Computed values

## W2MoPtTe8 (space group Pm)
r2SCAN+D3(BJ) results
remark: doubtful: the cell and its end members may not have kept one structure
ΔE_mix vs. P21/m WMoTe4 and P21/m WPtTe4: 55.00 meV per atom